Simulation summary

crystal & space group & method & result & experimental value \\
\hline
fluorite-type SnO2 & Fm-3m & HSE06 & E$_{f}$ -1.38 eV/atom & SnO2 (tetragonal, P42/mnm): formation enthalpy -581 kJ/mol (293 K) \\
TiWIr$_{6}$ & P4/mmm & WC & average DOS within approximately ±0.2 eV of the Fermi level 0.375 states/eV per atom & - \\